DFT results

Formula  Symmetry  Case  Method  Remark  Result
LuAl3  P63/mmc  -  DFT (r2SCAN)  -  density of states N(E) averaged over approximately E$_F$ ± 0.2 eV 0.329 states/eV per atom
Si2 Sr1 Zn2  Imm2  (010) surface, 8.9 Å slab  DFT (LDA)  doubtful  density of states N(E) averaged over approximately E$_F$ ± 0.2 eV 0.403 states/eV per atom
CaAg  Cmcm  (100) surface, 6.2 Å film  PBE+D3(BJ)  -  density of states N(E) averaged over approximately E$_F$ ± 0.2 eV 0.620 states/eV per atom
Ca1 Cd1 Zn1  Ima2  (010) surface, 16.0 Å slab  DFT (PBE)  -  density of states N(E) averaged over approximately E$_F$ ± 0.2 eV 0.599 states/eV per atom
Ru2 Si3 W1 Zr3  Amm2  (010) surface, 11.9 Å slab  DFT (r2SCAN)  -  density of states N(E) averaged over approximately E$_F$ ± 0.2 eV 0.586 states/eV per atom
Ni2CuSn  Ama2  (010) surface, 9.2 Å film  DFT (PBEsol)  -  density of states N(E) averaged over approximately E$_F$ ± 0.2 eV 0.722 states/eV per atom
delafossite PdCoO$_2$  R$\bar{3}$m  (11$\bar{2}$0) surface, 7.2 Å slab  DFT (PBEsol)  -  density of states N(E) averaged over approximately E$_F$ ± 0.2 eV 0.678 states/eV per atom
L12 AgPt3  Pm-3m  (111) surface, 9.1 Å film  r²SCAN+rVV10  -  density of states N(E) averaged over approximately E$_F$ ± 0.2 eV 0.787 states/eV per atom
Ba1 Ge1 Mg1  -  (100) slab, film thickness ~12 Å  DFT (PBE)  doubtful  density of states N(E) averaged over approximately E$_F$ ± 0.2 eV 0.279 states/eV per atom
In1 Sb1 Te3  R3m  two-dimensional (2D) nanosheet, 3-layer slab  PBE+D3(BJ)  doubtful  density of states N(E) averaged over approximately E$_F$ ± 0.2 eV 0.156 states/eV per atom
Ag1 Bi1 In1  Imm2  (010) surface, 8.4 Å slab  DFT (PBEsol)  -  density of states N(E) averaged over approximately E$_F$ ± 0.2 eV 0.555 states/eV per atom
Nb1 Se4 V1  Cmmm  -  DFT (LDA)  -  density of states N(E) averaged over approximately E$_F$ ± 0.2 eV 0.750 states/eV per atom; highest spin moment of any atom 0.029 Bohr magnetons
Mg1 O2 Pt1  R$\bar{3}$m  (11$\bar{2}$0) surface, 5.9 Å slab  WC  -  density of states N(E) averaged over approximately E$_F$ ± 0.2 eV 1.062 states/eV per atom
Hf1 N2 Ta1  P$\bar{6}$m2  (11$\bar{2}$0) surface, 9.0 Å slab  DFT (PBEsol)  -  density of states N(E) averaged over approximately E$_F$ ± 0.2 eV 0.475 states/eV per atom
Cu1 O2 Sr1  Cmcm  (001) surface, 6.0 Å slab  optB86b-vdW  -  density of states N(E) averaged over approximately E$_F$ ± 0.2 eV 0.726 states/eV per atom
Br1 O1 Ti1  Pmmn  two-dimensional (2D) nanosheet, 1 monolayer  vdW-DF-C09  -  density of states N(E) averaged over approximately E$_F$ ± 0.2 eV 0.518 states/eV per atom
Au1 Ir1 Ni2  Pmmm  (110) surface, 4.3 Å slab  DFT (LDA)  -  density of states N(E) averaged over approximately E$_F$ ± 0.2 eV 1.682 states/eV per atom; spin polarization near the Fermi level -17.29 %; highest spin moment of any atom 0.596 Bohr magnetons
Hf2 I3 P3  Pm  two-dimensional (2D) nanosheet, 1 monolayer  PBE+D3(BJ)  -  density of states N(E) averaged over approximately E$_F$ ± 0.2 eV 0.242 states/eV per atom
Ni  -  (111) surface, 13.8 Å slab  DFT (PBE)  -  density of states N(E) averaged over approximately E$_F$ ± 0.2 eV 1.606 states/eV per atom; spin polarization near the Fermi level -78.90 %; highest spin moment of any atom 0.680 Bohr magnetons
hcp Ti  -  -  WC  -  density of states N(E) averaged over approximately E$_F$ ± 0.2 eV 1.099 states/eV per atom; Fermi-surface average of v$_F$ 2.695 10⁵ m/s
C54 TiSi$_2$  -  (001) surface, 4.3 Å slab  RPBE  -  density of states N(E) averaged over approximately E$_F$ ± 0.2 eV 0.784 states/eV per atom
Li  -  (110) slab, roughly 11 Å in thickness, outermost Li sites occupied by Cd  DFT (PBEsol)  -  density of states N(E) averaged over approximately E$_F$ ± 0.2 eV 0.527 states/eV per atom
Hf1 N2 Ti3  Amm2  (010) surface, 13.9 Å slab  DFT (PBE)  -  density of states N(E) averaged over approximately E$_F$ ± 0.2 eV 0.694 states/eV per atom
Ge1 Ni1 Pd1 Si1  Pmn2$_1$  (100) surface, 3.4 Å slab  DFT (PBE)  -  density of states N(E) averaged over approximately E$_F$ ± 0.2 eV 0.487 states/eV per atom